{"compound": "In3PAsSb", "space_group": "Pm", "method": "PBE", "lattice parameter along the a axis [Å]": 7.671, "unit-cell parameter b [Å]": 4.424, "lattice constant c [Å]": 10.86, "mass density [g cm⁻³]": 5.156, "average nearest-neighbor distance [Å]": 2.664, "lattice angle β of the conventional cell [degrees]": 90.00}
{"compound": "Ta3WMo4N4", "space_group": "P4mm", "system": "(001)-plane biaxial strain: +0.75%", "method": "PBEsol", "lattice parameter along the a axis [Å]": 3.081, "lattice constant c [Å]": 15.40, "mass density [g cm⁻³]": 13.25, "average nearest-neighbor distance [Å]": 2.158, "minimum first-shell coordination distance d_min of W [Å]": 2.201, "maximum distance from W to its first-shell neighbors [Å]": 2.202}
{"compound": "GdNi2Ge", "space_group": "P63/mmc", "method": "PBE+U", "lattice parameter along the a axis [Å]": 5.274, "lattice constant c [Å]": 15.73}
{"compound": "AlB3N3P", "space_group": "Cm", "method": "PBEsol", "lattice parameter along the a axis [Å]": 12.22, "unit-cell parameter b [Å]": 2.788, "lattice constant c [Å]": 4.884, "mass density [g cm⁻³]": 2.784, "average nearest-neighbor distance [Å]": 1.574, "lattice angle β of the conventional cell [degrees]": 108.2}